First-principles data

LDA gives the CuScOS(100) surface (P4/nmm) (14.4 Å film) (remark: doubtful: the cells may differ in a second way, such as a distortion that only some of them made, so their differences needn't come from the stated change) a CBM depth below vacuum of 2.98 eV.

r²SCAN gives the GaBiO3(001) surface (P2_1/c) (3.8 Å film) a CBM depth below vacuum of 2.37 eV.

HSE06 gives the Ga3In2P5(100) surface (I-4m2) (5.9 Å film) a CBM depth below vacuum of 4.64 eV.

LDA gives the GaP(001) surface (P4_2/mnm) (7.7 Å film) a CBM depth below vacuum of 4.29 eV. As measured, GaP (cubic, F-43m) has an electron affinity of 4 eV.